Crystal  Case  Functional  Remark  Result
HfO2 with the monoclinic P21/c structure and dual cation substitution by La (3.12%) and V (3.12%)  fully relaxed Hf30LaVO64 supercell, one special quasi-random structure  HSE06  -  mean static relative permittivity at constant strain 19.3; minimum principal static dielectric constant (clamped, constant strain) 15.4; intermediate principal value of the clamped static dielectric tensor 19.7; maximum principal value of the clamped static dielectric tensor (constant strain) 22.7
tetragonal (P42/nmc) ZrO2 with Al on 6.25% of the cation sites and compensating vacancies on 1.56% of the O sites, with the dopants filling adjacent cation planes in turn, normal to the polar phase's c axis  stress-free, Zr30Al2O63 cell  PBEsol  the same calculation in r2SCAN+rVV10 missed its lab check  mean static relative permittivity at constant strain 43.9; minimum principal static dielectric constant (clamped, constant strain) 21.1; intermediate principal value of the clamped static dielectric tensor 51.1; maximum principal value of the clamped static dielectric tensor (constant strain) 59.6
Eu-doped m-ZrO2 (P21/c), 12.5 cat% Eu, with 3.12% compensating O vacancies  fully relaxed Zr28Eu4O62 supercell, one special quasi-random structure  LDA  -  mean static relative permittivity at constant strain 19.3; minimum principal static dielectric constant (clamped, constant strain) 16.6; intermediate principal value of the clamped static dielectric tensor 19.9; maximum principal value of the clamped static dielectric tensor (constant strain) 21.6
perovskite BaZrO3 with 1 Ca substituting for Zr and 1 O vacancy per 8 formula units  minimum-energy configuration among those sampled, fully optimized, Pm symmetry, a ≤ b ≤ c in pseudocubic notation, monodomain, clamped-cell response at 0 K  PBEsol  the same calculation in r2SCAN+rVV10 missed its lab check; the cell is polar, so this may be a frozen ferroelectric's response  mean static dielectric constant ε_0 44.8; static dielectric constant along a 49.4; b-axis static dielectric constant 44.0; static k value in the c direction 41.1
HfO2:Y,H (P21/c monoclinic) with 3.12% cation-site Y and 1.56% anion-site H  fully relaxed Hf31YO63H supercell, one special quasi-random structure  r2SCAN+rVV10  -  mean static relative permittivity at constant strain 17.1; minimum principal static dielectric constant (clamped, constant strain) 14.1; intermediate principal value of the clamped static dielectric tensor 17.8; maximum principal value of the clamped static dielectric tensor (constant strain) 19.3
monoclinic (P21/c) HfO2 with Ba on 6.25% of the cation sites and compensating vacancies on 3.12% of the O sites  clamped to the polar phase's (111) plane at +2% biaxial strain, in its own lowest orientation, one quasi-random Hf30Ba2O62 cell  r2SCAN  not checked against measurements; the monoclinic phase is strongly distorted  mean static relative permittivity at constant strain 25.8; static out-of-plane κ at fixed strain, long axis ≈55° and twofold axis ≈55° from the film normal, normal within its acute angle 20.7; average high-frequency dielectric constant ε_∞ 4.44; minimum principal static dielectric constant (clamped, constant strain) 18.0; intermediate principal value of the clamped static dielectric tensor 23.2; maximum principal value of the clamped static dielectric tensor (constant strain) 36.2
monoclinic P21/c Hf0.75Zr0.25O2 doped with 6.25% Si on the cation sites  fully relaxed Hf23Zr7Si2O64 supercell, one special quasi-random structure  r2SCAN+rVV10  -  mean static relative permittivity at constant strain 17.5; minimum principal static dielectric constant (clamped, constant strain) 15.0; intermediate principal value of the clamped static dielectric tensor 17.7; maximum principal value of the clamped static dielectric tensor (constant strain) 19.8
HfO2 (tetragonal, P42/nmc) with [La] = 6.25% of cation sites, compensating [V_O] = 1.56% of O sites and the dopants filling consecutive cation planes normal to the FE-phase b axis one by one  supercell of Hf30La2O63, σ_ij = 0 for all components  HSE06  the same calculation in r2SCAN+rVV10 missed its lab check; the tetragonal cell is distorted, and is tetragonal only on average  mean static relative permittivity at constant strain 27.9; minimum principal static dielectric constant (clamped, constant strain) 23.2; intermediate principal value of the clamped static dielectric tensor 26.9; maximum principal value of the clamped static dielectric tensor (constant strain) 33.6
nitrogen-doped HfO2, monoclinic P21/c polymorph, 3.12% anion-site substitution, 1.56% of O sites vacant as compensation  in-plane lattice fixed to that of the (001)-oriented polar phase under -2% biaxial strain, own lowest-energy orientation, Hf32O61N2 supercell  PBEsol  not checked against measurements  mean static relative permittivity at constant strain 17.3; static permittivity normal to the film at fixed strain, with its long axis along the film's normal and its twofold axis in the film's plane 15.3; average high-frequency dielectric constant ε_∞ 5.07; minimum principal static dielectric constant (clamped, constant strain) 14.9; intermediate principal value of the clamped static dielectric tensor 18.4; maximum principal value of the clamped static dielectric tensor (constant strain) 18.8
8-formula-unit SrTiO3 perovskite supercell with 1 Pb substituted for Sr  stress-free, space group R3, pseudocubic axes a ≤ b ≤ c, single domain at 0 K and fixed strain  r2SCAN+rVV10 with PBEsol's Born charges and ε∞  this method missed its lab check; a very soft mode makes the permittivity uncertain along one axis; the cell is polar, so this may be a frozen ferroelectric's response; omits the quantum motion that keeps real SrTiO3 non-polar  mean static dielectric constant ε_0 245; static dielectric constant along a 245; b-axis static dielectric constant 245; static k value in the c direction 245
perovskite SrZrO3 with 1 Ge for Zr in 8 formula units  stress-free, space group P-1, pseudocubic axes a ≤ b ≤ c, single domain at 0 K and fixed strain  PBEsol  the same calculation in r2SCAN+rVV10 missed its lab check  mean static dielectric constant ε_0 40.9; static dielectric constant along a 42.2; b-axis static dielectric constant 41.9; static k value in the c direction 38.8
HfO2 with the monoclinic P21/c structure and dual cation substitution by Sr (6.25%) and Mo (6.25%)  fully relaxed Hf28Sr2Mo2O64 supercell, one special quasi-random structure  LDA  -  mean static relative permittivity at constant strain 19.7; minimum principal static dielectric constant (clamped, constant strain) 15.9; intermediate principal value of the clamped static dielectric tensor 20.8; maximum principal value of the clamped static dielectric tensor (constant strain) 22.4